{"formula": "alpha-aluminum oxide", "case": "hafnium–calcium defect pair (Hf_Al–Ca_Al), charge -1, spin 1/2, about C3 symmetry, nucleus: O with 4 Al at 1.86 to 1.98 Å, 3.41 Å from the atom with the most spin, mean of 3 alike", "xc": "r²SCAN on HSE06 geometries", "remark": "in a test radical the isotropic part was over 25% off the all-electron value", "isotropic ¹⁷O HFCC [MHz]": -10.5, "uniaxial hyperfine constant b of the oxygen-17 nucleus (A∥ = a + 2b) [MHz]": -1.13}
{"formula": "monoclinic ZrO2", "sg": "P21/c", "case": "Se on O's site, on the O site with 3 Zr neighbours at a mean 2.09 Å, net spin 0 μB at charge 0 and 1 μB at charge -1", "xc": "r²SCAN + one-dimensional multiphonon theory with HSE06 coupling", "remark": "one charge would lose its carrier to a band; from an extrapolated curve; such values missed their lab check badly, and real capture can be far faster", "direct multiphonon-emission cross section for conduction-band electron capture at 300 K, q = 0 [cm²]": 1.7e-16}